DFT results

Crystal, Space group, Case, Theory, Remark, Result
Ga₂Ge₂La₈Mg₄O₂₃, "P1, no. 1", "element: O, temperature: 1200, vacancies: 2", "PET-MAD corrected by r2SCAN+U, by classical dynamics", -, "log10 of the O tracer diffusion coefficient (or its upper bound) at 1200 K with 2% O vacancies, from MD with a DFT-corrected potential -6.14 cm²/s; log σ_ion (or upper bound) for O at T = 1200 K and 2% O-site vacancy concentration -0.45 log₁₀ of S/cm; activation energy for O diffusion with 2% O vacancies from MD with a DFT-corrected potential 0.63 eV"
alpha'-strontium orthosilicate, "Pnma, no. 62", -, "PET-MAD corrected by r2SCAN, by classical dynamics", an upper limit, "log10 of the O tracer diffusion coefficient (or its upper bound) at 1200 K with 2% O vacancies, from MD with a DFT-corrected potential -8.35 cm²/s; log σ_ion (or upper bound) for O at T = 1200 K and 2% O-site vacancy concentration -2.98 log₁₀ of S/cm"
silicon dioxide (SiO₂), "P6̄2c, no. 190", "element: O, temperature: 1200, vacancies: 2", "PET-MAD corrected by r2SCAN, by classical dynamics", an upper limit, "log10 of the O tracer diffusion coefficient (or its upper bound) at 1200 K with 2% O vacancies, from MD with a DFT-corrected potential -7.65 cm²/s; log σ_ion (or upper bound) for O at T = 1200 K and 2% O-site vacancy concentration -2.33 log₁₀ of S/cm"
Bi₂CaO₄, "R3̄m, no. 166", "element: O, temperature: 1200, vacancies: 2", "PET-MAD corrected by r2SCAN+U, by classical dynamics", -, "log10 of the O tracer diffusion coefficient (or its upper bound) at 1200 K with 2% O vacancies, from MD with a DFT-corrected potential -5.25 cm²/s; log σ_ion (or upper bound) for O at T = 1200 K and 2% O-site vacancy concentration 0.20 log₁₀ of S/cm; activation energy for O diffusion with 2% O vacancies from MD with a DFT-corrected potential 0.44 eV"